When CoCuAl (space group #216) is calculated with DFT-PBEsol, the elastic stiffness constant C44 is 13.61 GPa, the Drude ħω_p (rms average over x, y and z) is 4.186 eV, the directionally averaged resistivity–mean free path product is 10.55 10⁻¹⁶ Ω m², the νH is 0.460, the vL (polycrystal) is 5.077 km/s and the transverse wave speed cT in a polycrystalline solid is 1.377 km/s.
We ran EAM (force field) on dhcp aluminum and found that its elastic stiffness constant C44 is 16.71 GPa.